Simulation summary

Within GAM, RuNiAl₂ (P4/mmm) is found to have a formation energy of -0.70 eV/atom. Within MACE-MPA-0 (machine-learned potential), MoFe₂Pt₃ (P4/mmm) (remark: without LO-TO splitting) is found to have a highest zone-center phonon frequency of 233 cm-1. 1T-HfS₂ was studied in optB88-vdW, where its bulk modulus equals 41 GPa. Experimentally, it has a bulk modulus of 31.9 GPa. BaCuPSe₄ (I-4) was studied in DFT (r2SCAN), where its volume equals 30.0 Å³/atom. Within rev-vdW-DF2, MnO₄ (P2/m) (NM calculation) is found to have a density of states within about 0.4 eV of the Fermi level of 0.676 states/eV per atom and an energy relative to the ferromagnetic start of 81.74 meV per Mn atom. Within DFT-LDA, Cu₈Al (I4/mmm) is found to have a volume of 11.3 Å³/atom. Within PBEsol+D3, AgCuS (Cmcm) (-2% biaxial strain in the (001) plane) (remark: doubtful: it relaxed to a cell whose proportions differ from the given one's by over 8%) is found to have an energy relative to the unstrained cell of 7.801 meV/atom and a mean in-plane stress, positive in tension of -4.000 GPa. Within TPSS, Ta₅Mn₄Fe (P4/mmm) (pressurized to 16 GPa) is found to have a net magnetic moment of 0.06 μB/atom. Within HSE06+D3(BJ), PtSn₂Nb₂S₁₀ (P-3m1) (pressurized to 2 GPa) is found to have a density of states within about 0.4 eV of the Fermi level of 0.201 states/eV per atom. Within TPSS, CsKCa₂As₂ (P4mm) is found to have a median energy of the optical transitions of 3.802 eV. CdGeTeO6 (P-31m) was studied in DFT (PBEsol), where its formation energy equals -1.20 eV/atom. Ta₄Mo (R-3m) was studied in EAM (force field) (remark: without LO-TO splitting), where its highest zone-center phonon frequency equals 186 cm-1. Zr₂VS₄Se₂ (P3m1) was studied in r2SCAN+D3(BJ), where its volume equals 22.5 Å³/atom. Within evGW0@r2SCAN, SrCaZr₂O₆ (P4/mmm) is found to have a theoretical band gap of 5.42 eV. In₃BP₄ (Imm2) ((001) plane strained biaxially by +2.4%) was studied in DFT (PBEsol), where its density of states within about 0.2 eV of the Fermi level equals 0.076 states/eV per atom, its energy relative to the unstrained cell equals 5.165 meV/atom and its mean in-plane stress, positive in tension equals 1.658 GPa. Within hybrid DFT (HSE06), GaScBi₂ (Ama2) (constrained to the GaAlBi₂ lattice) is found to have a theoretical band gap of 0.80 eV.